[r²SCAN] Cs3PuO4(OH)2·3H2O (C2/c, no. 15): saturation magnetic polarisation Js = 0.040 T
[r2SCAN+U] NpCoMg2O6 (R3, no. 146): saturation magnetic polarisation Js = 0.41 T
[r2SCAN+U] Ba2CaCuMo2F14 (C2/c): saturation magnetic polarisation Js = 0.20 T
[r²SCAN] Pt3RuNi2 (Cmmm, no. 65): saturation magnetic polarisation Js = 0.46 T, P(EF) = -15 %
[r2SCAN+U] NiAlCrO4 (P41): saturation magnetic polarisation Js = 0.17 T
[r2SCAN+U] NpCeBa2O6 (Fm-3m, no. 225): saturation magnetic polarisation Js = 0.20 T
[r²SCAN] SrSc3B4O12 (R32, no. 155): saturation magnetic polarisation Js = 0.052 T, P(EF) = -97 %
[r2SCAN+U] V5O12 (C2): saturation magnetic polarisation Js = 0.060 T
[r²SCAN] MnRh3Ga4 (P4/mmm): saturation magnetic polarisation Js = 0.29 T, P(EF) = 1 %
[r²SCAN] Co6Fe6Y (Immm, no. 71): saturation magnetic polarisation Js = 1.88 T, P(EF) = -56 %
[r²SCAN] PtCo2Ti3 (P4/mmm, no. 123): saturation magnetic polarisation Js = 0.39 T, P(EF) = 51 %
[r²SCAN] VCo3 (Pm-3m): saturation magnetic polarisation Js = 0.50 T, P(EF) = -93 %
[r²SCAN] ZnPt2Fe (P4/mmm, no. 123): saturation magnetic polarisation Js = 0.77 T, P(EF) = -39 %
[r2SCAN+U] CrBiSr2O6 (C2/m, no. 12): saturation magnetic polarisation Js = 0.27 T
[r²SCAN] K2Na2Eu4Ta2O13 (C2/c): saturation magnetic polarisation Js = 0.82 T
[r²SCAN] HgAgNa2F8 (P-1, no. 2): saturation magnetic polarisation Js = 0.071 T
[r²SCAN] PtFe4Nb (F-43m, no. 216): saturation magnetic polarisation Js = 1.36 T, P(EF) = 2 %
[r²SCAN] ZnTiSb (P4/nmm, no. 129): saturation magnetic polarisation Js = 0.067 T, P(EF) = -41 %
[r2SCAN+rVV10] La4SiBi2 (I-42d): saturation magnetic polarisation Js = 0.082 T, P(EF) = 3 %
[r²SCAN] Al3Fe2La (P6/mmm, no. 191): saturation magnetic polarisation Js = 0.60 T, P(EF) = -50 %
[r2SCAN+U] CoNiLa2O6 (P2_1/c, no. 14): saturation magnetic polarisation Js = 0.30 T
[r²SCAN] ScMnNa2Se4 (P2/m, no. 10): saturation magnetic polarisation Js = 0.26 T, P(EF) = 100 %
[r2SCAN+U+rVV10] TiTl2RbCl6 (P-1, no. 2): saturation magnetic polarisation Js = 0.039 T
[r²SCAN] TiNi9As2 (P4/mmm): saturation magnetic polarisation Js = 0.075 T, P(EF) = 26 %
[r²SCAN] MnAm6Ge2S14 (P3): saturation magnetic polarisation Js = 0.93 T, P(EF) = 100 %
[r²SCAN] Cu3Pd6Ni2 (P-1, no. 2): saturation magnetic polarisation Js = 0.24 T, P(EF) = -55 %
[r2SCAN+rVV10] Np3YTl4Se8 (R-3m, no. 166): saturation magnetic polarisation Js = 0.29 T
[r²SCAN] Ba9In4H (I4/m): saturation magnetic polarisation Js = 0.008 T, P(EF) = -6 %
[r²SCAN] HfTiNi2Ge4 (P4mm): saturation magnetic polarisation Js = 0.11 T, P(EF) = 10 %
[r²SCAN] ordered CoAs0.25P0.75 (Pm, no. 6): saturation magnetic polarisation Js = 0.15 T, P(EF) = 50 %
[r²SCAN] PtNi4La (Cmmm, no. 65): saturation magnetic polarisation Js = 0.23 T, P(EF) = -54 %
[r2SCAN+rVV10] GdFeCl (P-3m1): saturation magnetic polarisation Js = 1.03 T, P(EF) = 61 %